Calculated properties

## C6Al2Cl10N2S4 in P-1, #2, at 4.5 GPa
HISS results
calculated bandgap: 1.75 eV

## AgBSi4N4 in P-43m, #215
r2SCAN results
remark: doubtful: the cell is unstable against strain in DFT
stiffness matrix element C11: 32.62 GPa
stiffness matrix element C12: 34.12 GPa
stiffness matrix element C44: -17.12 GPa

## Ga4Y3N7 in R3m, #160
HSEsol results
calculated bandgap: 1.59 eV

## PtRhCo8 in P4/m, #83, under biaxial strain of +3% in the (001) plane
r2SCAN results
remark: doubtful
ΔE vs. the undeformed cell: 8.407 meV per atom

## Sc4As2SbSe in P2/m
r2SCAN results
mean atomic volume: 21.8 Å3/atom

## Ag5HCl4 in I4/mmm, #139
PBEsol results
remark: doubtful: it relaxed to a cell whose proportions differ from the given one's by over 8%
direction-averaged hole mass mh (harmonic mean): 0.932 mₑ

## Li2BeSn in F-43m, #216
MS0 results
ΔHf: -0.20 eV/atom

## CuAs2O4 in P4_2/mbc, #135, under biaxial strain of -1.5% in the (110) plane
r²SCAN+D3(BJ) results
remark: doubtful
me*: 2.91 mₑ

## RuNi3Ag3Al in R3m, #160
r2SCAN results
density ρ: 9.381 g/cm3
mean nearest-neighbour distance: 2.547 angstrom
cell length a: 4.272 angstrom
cell parameter along the c axis: 21.09 angstrom
average distance from the Ag site to its 14 nearest neighbors: 2.796 angstrom

## Pb4CdS4Te in I4/m
sX-LDA results
calculated bandgap: 0.99 eV

## ZrMnO4 in P2_1/c, #14, at 3 GPa
r2SCAN results
calculated bandgap: 1.39 eV

## Nb2TaMo in Fm-3m
BLYP results
mean atomic volume: 18.1 Å3/atom

## ScBi3V2O9 in C2/m, #12
HSE06 results
remark: doubtful: the run may have ended in a false, metastable or unconverged electronic or spin state
calculated bandgap: 0.00 eV

## InAl7As7P in Cm, #8, at 2 GPa
r2SCAN results
direction-averaged hole mass mh (harmonic mean): 0.311 mₑ

## Na2H11PO8 in Pmn2_1, #31, +1.5% uniaxial strain parallel to [100]
rVV10 results
lowest optical phonon frequency at Γ (imaginary shown as negative): 56.03 1/cm

## NaCuIn2Se4 in Ama2
r2SCAN results
reflectance R at λ = 589 nm: 22.21 %
real refractive index (589 nm): 2.697
real refractive index (193 nm): 2.152
absorption index k at 193 nm: 1.673